First-principles data

Al/Ni-terminated NiAl(110) with adsorbed CH3C(CH)NH | rev-vdW-DF2 | d_N–H of the adsorbed species: 1.02 Å
Hf/N-terminated HfN(100) with adsorbed Hf(NH)F4 | rev-vdW-DF2 (remark: the program warned about an electronic state) | d_N–H of the adsorbed species: 1.02 Å
CH2NH adsorbed on tetragonal MoSi2(110) with mixed Mo/Si termination | rev-vdW-DF2 | d_N–H of the adsorbed species: 1.03 Å
Mo(NH2)I2 adsorbed on Mo/N-terminated β-Mo2N(001) | rev-vdW-DF2 (remark: the program warned about an electronic state) | d_N–H of the adsorbed species: 1.02 Å
Ta(NH)I2 adsorbate on an ε-TaN(10-11) slab with N termination | rev-vdW-DF2 | d_N–H of the adsorbed species: 1.03 Å
Al/Co-terminated CoAl(110) with adsorbed CH3C(N)NH2 | rev-vdW-DF2 | d_N–H of the adsorbed species: 1.03 Å